* Ba$_4$AgHgSiSb (P4/mmm, No. 123): r2SCAN+rVV10 density 6.09 g/cm³, energy above competing phases 85 meV/atom, cohesive energy 3.22 eV/atom, states at Fermi level 0.05 per eV per atom
* alpha-HgS, temperature: 300: derived from AMSET without the carriers' screening of phonons (r2SCAN's bands fitted to HSE06's, with spin-orbit coupling), and from the phonons' Boltzmann equation (r2SCAN+rVV10) peak figure of merit with electrons at 600 K for the lattice scaled from 300 K 0.39
* 2H-SnS2 (P-3m1): DFT-HSE06 least vertical distance from the electrons' band to the next, near its edge, in HSE06, up to 5 eV 3.17 eV, limited density-of-states mass of the electrons in HSE06 1.74 mₑ
* iron aluminum fluoride FeAlF$_6$ (R-3, No. 148): r2SCAN+U largest atomic moment 4.13 μB, magnetisation 0.00 T, lead of parallel spins over the best other order -2 meV per magnetic atom
* Fe3Ni (Pm-3n), (321) surface: DFT-r2SCAN work function 4.16 eV
* magnesium nickel oxide MgNiO$_2$ (R-3m, No. 166), temperature: 300: DFT-r2SCAN share of the heat-carrying phonons' scattering that is by four-phonon collisions at 300 K by the Boltzmann equation in r2SCAN 6.0 %, free path beyond which half of the heat is carried at 300 K by the Boltzmann equation in r2SCAN 34.8 nm, ratio of the lattice thermal conductivity to the linear expansion at 300 K in r2SCAN 2.36 MW/m
* RhTe (P4/nmm): r2SCAN, from the optical spectrum plasma energy of the free electrons 4.24 eV
* calcium copper platinum oxide CaCuPt$_2$O$_6$ (Cmmm, No. 65), temperature: 300: Boltzmann equation in PET-OMat, on a structure that the potential relaxed and DFT didn't mean width of the phonons, as a share of their frequency, at 300 K by the Boltzmann equation in a learned potential 0.88 %, share of the lattice thermal conductivity that is tunnelling between modes at 300 K by the Boltzmann equation in a learned potential 0.71 %, share of the heat-carrying phonons' scattering that is by four-phonon collisions at 300 K by the Boltzmann equation in a learned potential 8.0 %, free path beyond which half of the heat is carried at 300 K by the Boltzmann equation in a learned potential 107.1 nm
* ZnBeSi$_2$N$_4$ (I-4, No. 82), temperature: 300, grain: 20: DFT-r2SCAN lattice thermal conductivity along c at 300 K by the Boltzmann equation in r2SCAN 61.55 W/(m K)
* barium hafnium tungsten oxide Ba$_5$Hf$_2$W$_2$O$_{15}$ (P-3m1, No. 164): DFT-HSE06 calculated band gap 4.64 eV
* indium aluminum nitride InAl$_4$N$_5$ (I-4m2, No. 119): DFT-r2SCAN bulk modulus 195 GPa
* AlBPN (R3m, No. 160): DFT-r2SCAN density 2.99 g/cm³, energy above competing phases 189 meV/atom, cohesive energy 5.36 eV/atom
* LiMn$_3$Ge$_2$Te$_6$ (R-3m, No. 166), double counting: fixed, bands: r2scan, kelvin: 600: r2SCAN+DMFT at 600 K with a fixed double counting, paramagnetic, with an assumed rate for phonons resistivity at 600 K by DMFT 352 μΩ cm, Seebeck coefficient at 600 K by DMFT 39 μV/K
* potassium lithium cobalt hydride K$_2$LiCoH$_6$ (R-3m, No. 166): DFT-HSE06 calculated least direct gap 4.72 eV
* IrAl$_2$ intermetallic (Fm-3m, No. 225): rev-vdW-DF2 density 8.08 g/cm³, energy above competing phases 89 meV/atom, states at Fermi level 0.41 per eV per atom
* CrTiSbO$_6$ (P2/c, No. 13): r2SCAN+U shear modulus 132 GPa, Young's modulus 334 GPa